Simulation summary

Q: What does RPBE//rev-vdW-DF2 give for the reaction Al(EtCp)(CH3)2* → Al(CH3)2* + (EtCp)* on Al/Ir-terminated IrAl(110) (remark: an adsorbate's ring lies on the surface, and has nearly left its metal)?
A: The activation barrier from the adsorbed reactant is 0.47 eV.

Task: estimate the DFT (PBEsol) result for palladium cluster containing 5 atoms, supported on rhodium(111) (lowest-energy structure lying parallel to the surface).
Answer: shortest Pd-Pd distance within the cluster 2.67 Å, shortest distance to a surface Rh atom 2.59 Å, net Bader charge on the cluster -0.26 e, net Hirshfeld spin moment on the cluster 0.0 μB and adhesion energy against the free cluster frozen in this shape (positive if bound) 12.19 eV

Q: What does TASK on r2SCAN geometries give for Ga-site-doped InGaZnO$_{4}$ (R3m, Ta/(Ta + Ga) = 4 at.%, N_Ta = 4.9×10²⁰ cm⁻³) (layered Ga/Zn ordering, periodically repeated neutral impurities, r2SCAN lattice of the pure host crystal, spin-orbit coupling not included) (remark: the same calculation in HSE06 missed its lab check)?
A: The Fermi level above the valence band edge is 3.674 eV, the rise of the absorption edge is 1.012 eV, the optical effective mass of the electrons is 0.423 m_e and the unscreened plasma energy is 1.79 eV.

Q: What does RPBE on r2SCAN geometries give for K on Nb's site in NbN in P-6m2 (remark: not checked against measurements; a structure wasn't relaxed in its final electronic state)?
A: The solution energy (against bulk K and bulk Nb) is 6.67 eV.

Task: estimate the DFT (r2SCAN) result for an added Nb atom in a-NbN (relaxation started from the biggest holes in the network, averaged over sites) (remark: this method missed its lab check; a learned potential made the glass; an estimate, as the glass settled further at some sites; the glass settled further at some sites; other atoms move most in some hops; single hops understate the barrier to diffusion).
Answer: solution energy at the easiest hop's saddle (against bulk Nb) 1.96 eV

Task: estimate the r2SCAN ΔSCF on r2SCAN+rVV10 geometries result for an Al atom (in C2H6Al; bonded to 2 C, and to 2 O of the surface) of the adsorbed product of the step O-H* + AlMe3 → O-AlMe2* + CH4 on Ge(100)-(2×1) slab with one OH at the same end of every dimer in a row and one H at the opposite end (surface coverage 0.78 nm⁻²) (remark: not checked against measurements; the product may have lower forms).
Answer: core-level Al 2p3/2 binding-energy shift (relative to Al bonded to 3 C in gaseous AlMe3) -2.01 eV, initial-state part of the Al 2p3/2 shift (relative to Al bonded to 3 C in gaseous AlMe3) -0.41 eV and final-state (screening) part of the Al 2p3/2 shift (relative to Al bonded to 3 C in gaseous AlMe3) -1.60 eV

Task: estimate the r2SCAN-D4//rev-vdW-DF2 result for Bi(O$_{2}$CCF$_{3}$)$_{3}$ in solid form (molecules joined by long bonds, space group P21/c, 4 formula units per primitive cell) (remark: the same calculation in rev-vdW-DF2 missed its lab check on differences between like compounds; melting and decomposition are ignored; this method overstates metal-organics' vapor pressures, on average over tenfold; a very soft mode may overstate the entropy and pressure).
Answer: log10 of the vapor pressure in Pa (25 °C) -9.6, log10 of the vapor pressure in Pa (175 °C) -0.3, log10 of the vapor pressure in Pa (225 °C) 1.5, log10 of the vapor pressure in Pa (275 °C) 3.0 and sublimation temperature at a vapor pressure of 1 Torr 519 K

Task: estimate the DFT (r2SCAN) result for the Au$_\text{Al}$ defect in wurtzite AlN in P6$_{3}$mc (total magnetization (μB): 3 for q = +1, 2 for q = 0) (remark: this method missed its lab check).
Answer: transition level above valence band (+1/0) 0.77 eV and transition level below conduction band (+1/0) 4.14 eV

Q: What does DFT (r2SCAN) give for an O atom (bonded to 4 In; 3.90 Å from the defect) at an O vacancy (charge 0; the missing O was bonded to 4 In; nearest metals In at 1.7 Å, In at 2.1 Å, In at 2.1 Å, In at 2.3 Å and Ga at 3.3 Å) in amorphous oxide with a metal composition of In:Ga:Zn = 3:2:1 (remark: not checked against measurements; a learned potential made the glass; with the core hole its sign may differ)?
A: The initial-state O 1s binding-energy shift (relative to its element's mean in the defect-free film) is 0.07 eV and the initial-state O 1s binding-energy shift (relative to the same atom without the defect) is 0.07 eV.

Task: estimate the ωB97M-V//ωB97X-D3(BJ) result for the gas-phase dissociation Se(NEt2)(OH) → Se(NEt2) + OH (remark: not checked against measurements).
Answer: bond dissociation energy at 0 K 2.56 eV

Q: What does r2SCAN+rVV10 give for ZnO with dual cation substitution by Li (16.7%) and Y (16.7%) in the layered-hexagonal (h-BN-type) phase, layers held planar (zero external stress, random alloy modelled by one Zn$_{32}$Li$_{8}$Y$_{8}$O$_{48}$ SQS)?
A: The volume per cation site is 23.77 Å³ and the c/a ratio is 1.294.

Q: What does optB88-vdW//rev-vdW-DF2 give for Si$_{2}$Cl$_{6}$* → SiCl$_{2}$SiCl$_{3}$* + Cl* on Si-terminated NbSi$_{2}$(10$\bar{1}$2) with 13.7 Si/nm² preadsorbed (1.53 nm² of surface per periodic cell) (remark: the same calculation in rev-vdW-DF2 missed its lab check on clean surfaces' barriers; the layer has a lower arrangement that the search missed)?
A: The activation barrier from the adsorbed reactant is 0.23 eV and the energy of the transition state relative to the gas-phase reactant is -0.56 eV.

Q: What does RPBE//rev-vdW-DF2 give for Ni(dmap)2 adsorbed on Ni/Si-terminated NiSi(010) (axes b < a < c) (dmap: 1-dimethylamino-2-propoxide) (remark: the same calculation in rev-vdW-DF2 missed its lab check on binding energies; some starts fell apart, so it may be short-lived; may include a sideways shift of the top layer, which this method favours)?
A: The harmonic free energy of adsorption at 10 Pa (200 °C) is -0.22 eV, the harmonic free energy of adsorption at 10 Pa (300 °C) is 0.06 eV and the harmonic free energy of adsorption at 10 Pa (400 °C) is 0.33 eV.

Task: estimate the one-shot HSE06 on r2SCAN+rVV10 orbitals and geometries result for a vacuum-separated ZrO$_{2}$ (101) slab containing 6 cation planes and constructed from the tetragonal structure (space group P42/nmc) (indexed on a 3.6 × 3.6 × 5.2 Å cell, with 2 H2O taken up on each face, doped with 2 N for O and 1 O vacancy per 45 Å² cell, dopants in the outermost cation layer) (remark: not checked against measurements; sensitive to the arrangement of H; the k-mesh can miss a band edge).
Answer: ionisation energy (face near the dopants) 6.18 eV, ionisation energy (far face) 6.47 eV, electron affinity (face near the dopants) 1.52 eV, electron affinity (far face) 1.81 eV and calculated band gap (counting any surface states) 4.7 eV

Q: What does spin-polarized r2SCAN+rVV10 on geometries relaxed without spin give for an orthorhombic (Pca2_1) Hf$_{0.5}$Zr$_{0.5}$O$_{2}$(001) ferroelectric capacitor with Ti-terminated TiN(111) electrodes at zero bias (8 cation planes thick, ordered alloy, rock-salt TiN strained to fit the film, abrupt single-domain model, polarization counted from cubic fluorite, with Zr in place of all the outermost cations at its top interface, at the bottom electrode) (remark: the same calculation in r2SCAN+rVV10 missed its lab check; electrons in the film probably pin an interface's barrier; includes any change in the interface's bonding)?
A: The change in the electron barrier on polarization switching (pointing away from the electrode minus toward it) is 0.40 eV.

Task: estimate the DFT (r2SCAN) result for an O atom (bonded to 3 Ga; 1.66 Å from the defect) at an O vacancy with two H 4.0 and 5.8 Å away (charge +2; as one H on metal and a hydroxyl; the missing O was bonded to 3 Ga; the metals nearest to the vacant site are Ga at 2.1 Å, Ga at 2.2 Å, Ga at 2.6 Å, Ga at 2.8 Å and Ga at 3.0 Å) in amorphous indium gallium oxide with an atomic In:Ga ratio of 1:5 (remark: such values missed their lab check; a learned potential made the glass; includes a lasting rearrangement of the glass).
Answer: quadrupole coupling C_Q of ¹⁷O -3.65 MHz and field-gradient asymmetry η 0.79